transition-state theory on RPBE//r²SCAN+rVV10 predicts that the reaction O-H* + SnCl4 → O-SnCl3* + HCl (first ligand exchange) on α-cristobalite SiO₂(101) with a single-silanol surface concentration of 4.9 × 10¹⁴ cm⁻² (1.63 nm² surface cell) (remark: r2SCAN+rVV10 missed its lab check on barriers) has a log10 of the reaction rate per free site (s⁻¹) from the gas phase at 1 Torr and 100 °C of -17.6, a log10 of the reaction rate per free site (s⁻¹) from the gas phase at 1 Torr and 200 °C of -13.8, a log10 of the reaction rate per free site (s⁻¹) from the gas phase at 1 Torr and 300 °C of -11.3 and a log10 of the reaction rate per free site (s⁻¹) from the gas phase at 1 Torr and 400 °C of -9.5.
transition-state theory on r²SCAN+rVV10 predicts that the ligand transfer F* + CCl4 → Cl* + CFCl3, which hands Cl to a top Al atom (originally bonded to 2 O and 2 F) on (0001) surface of fluorinated α-Al₂O₃, 10.2 F atoms/nm² (surface unit cell of 1.37 nm²) (remark: this method missed its lab check on barriers; the starting site has a lower form) has a log10 of the reaction rate per free site (s⁻¹) from the gas at 1 Torr and 150 °C of 1.5, a log10 of the reaction rate per free site (s⁻¹) from the gas at 1 Torr and 250 °C of 1.5, a log10 of the reaction rate per free site (s⁻¹) from the gas at 1 Torr and 350 °C of 1.5, a log10 of the rate constant (s⁻¹) from the adsorbed state at 150 °C of 7.9, a log10 of the rate constant (s⁻¹) from the adsorbed state at 250 °C of 8.7 and a log10 of the rate constant (s⁻¹) from the adsorbed state at 350 °C of 9.2.
transition-state theory on RPBE//r²SCAN+rVV10 predicts that the reaction GeH3CH3(g) → GeH2CH3* + H* (dissociative adsorption) at neighbouring atoms of two dimers in one row (bare Si and bare Si) on H-terminated Si(001)-(2×1) except at the reaction site (surface cell area 2.36 nm²) (remark: r2SCAN+rVV10 missed its lab check on barriers) has a log10 of the reaction rate per free site in s⁻¹ from the gas at 1 Torr and 400 °C of 1.3, a log10 of the reaction rate per free site in s⁻¹ from the gas at 1 Torr and 600 °C of 1.4, a log10 of the reaction rate per free site in s⁻¹ from the gas at 1 Torr and 800 °C of 1.6 and a log10 of the reaction rate per free site in s⁻¹ from the gas at 1 Torr and 1000 °C of 1.7.
transition-state theory on HSE06-D3(BJ)//r²SCAN+rVV10 gives the reaction Ga(CH3)3(g) + H* → Ga(CH3)2* + CH4(g) (exchange with a surface group; the two bonds swap partners) at a surface Ge atom on hydrogen-passivated germanium (110) surface (surface cell area 1.36 nm²) (remark: not checked against measurements) a log10 of the reaction rate per free site in s⁻¹ from the gas at 1 Torr and 300 °C of -5.8, a log10 of the reaction rate per free site in s⁻¹ from the gas at 1 Torr and 400 °C of -4.9, a log10 of the reaction rate per free site in s⁻¹ from the gas at 1 Torr and 500 °C of -4.2, a log10 of the rate constant in s⁻¹ from the adsorbed state at 300 °C of 2.2, a log10 of the rate constant in s⁻¹ from the adsorbed state at 400 °C of 3.7 and a log10 of the rate constant in s⁻¹ from the adsorbed state at 500 °C of 4.7.